First-principles data

With HISS, we obtain for V_O–S complex near the a-Al2O3/a-InGaZn4O7 interface (a-Al2O3 side of interface 1, d = 0.1 Å) (remark: one site in one model; a metastable level in HSE06; the glass itself may hold the carrier; the defect moves or rebonds away from this site; its depth differs with its charge; the same calculation in HSE06 missed its lab check) a (+3/+2) charge transition level above the a-InGaZn4O7 VBM of 0.57 eV and a (+2/+1) charge transition level above the a-InGaZn4O7 VBM of 2.73 eV.
Calculations on yttrium on the silicon site (YSi) in zinc blende SiC ([defect] = 1×10²⁰ cm⁻³, q = -1, ignoring scattering from mobile carriers) with PBEsol (partly with r2SCAN force constants) + T-matrix and Boltzmann transport (remark: the same calculation in r2SCAN missed its lab check on dopants that give free carriers; may not be converged in the phonon mesh; from a small supercell, whose images affect the defect strongly) yield a κ_lat at room temperature with the defects modeled as pure mass disorder of 222 W/mK.
With a mean-field microkinetic model on RPBE//rev-vdW-DF2 (worse than guessing on published processes), we obtain for thermal ALD of NiAl on Al/Ni-terminated NiAl(110) from Ni(EtCp)2, then Al(CH3)3 (doses: 10 Pa for 2 s then 100 Pa for 10 s, with 5 s purges) (remark: this model missed its lab check; growth from the precursor alone may be false; the model has no sink for the precursor's carbon, so any that stays limits growth; no growth of NiAl, with solid C favoured; that may be false, as this functional puts deposition too far uphill) a net number of Al atoms deposited per unit area per cycle at 200 °C of 0.00 atoms/nm² and a net number of Ni atoms deposited per unit area per cycle at 200 °C of 0.00 atoms/nm².
Calculations on CHCO on CH3C/Rh(111) at a precoverage of 6.0 CH3C/nm² (periodic surface cell of 1.01 square nanometres) with r2SCAN+rVV10//rev-vdW-DF2 (remark: the same calculation in rev-vdW-DF2 missed its lab check on clean surfaces; the slab's lower magnetic state isn't used) yield a formation energy E_f with respect to gaseous CH4, H2O and H2 of 2.69 eV and a shift in adsorption energy vs. the clean surface (positive if weaker) of -0.02 eV.
Calculations on a free-standing 3.05 nm thick (110) film of NiSi2 (space group Fm-3m) (16 atomic layers, 300 K, current along [1-10]) with PBEsol on rescaled r2SCAN geometries (remark: not checked against measurements) yield a width-normalised ballistic conductance for a chemical potential shift of -0.2 eV of 16.5 G₀/nm, a width-normalised ballistic conductance for a chemical potential shift of -0.1 eV of 17.0 G₀/nm, a width-normalised ballistic conductance for a chemical potential shift of +0.1 eV of 18.0 G₀/nm and a width-normalised ballistic conductance for a chemical potential shift of +0.2 eV of 21.6 G₀/nm.
With LAK on r2SCAN geometries, we obtain for an O atom (bonded to 2 In and 1 Ga at 1.93 to 2.19 Å) in non-crystalline InGaZnO4 (pristine structure from quench run 4) (remark: such values missed their lab check; a learned potential made the glass) an oxygen-17 quadrupolar coupling C_Q of 3.87 MHz.
Calculations on the nitrogen–vacancy complex (NO–VO) in polar orthorhombic HfO2 (space group Pca2_1, no. 29) (charge 0, spin 1/2, on the O site with 3 Hf at a mean 2.10 Å and the O site with 4 Hf at a mean 2.18 Å, about C1 symmetry, nucleus: O with 3 Hf at 2.04 to 2.13 Å, 3.23 Å from the atom with the most spin) with HSE (remark: the electron may be partly the host's own) yield a ¹⁷O isotropic hyperfine coupling constant of -14.2 MHz, an axial component of the ¹⁷O hyperfine tensor, (A∥ − A_iso)/2 of -3.90 MHz, a C_Q(¹⁷O) of 1.46 MHz, a η_EFG of 0.77, a net spin within the atom's Voronoi cell of 0.050 electrons and a N_s↑ − N_s↓ in the atom's PAW sphere of 0.002 electrons.
Calculations on a Zn atom (bonded to 3 O; to 4 O without the defect; 1.95 Å from the defect) at an O vacancy (charge 0; the missing O was bonded to 4 Zn; nearest metals Zn at 1.5 Å, Zn at 1.8 Å, Zn at 2.0 Å, Zn at 2.4 Å and Zn at 3.2 Å) in amorphous indium-zinc oxide (1:5 In:Zn) with HSE06 on r2SCAN geometries (remark: such values missed their lab check; a learned potential made the glass; the sign means little, as η is near 1) yield a zinc-67 quadrupolar coupling C_Q of -17.6 MHz.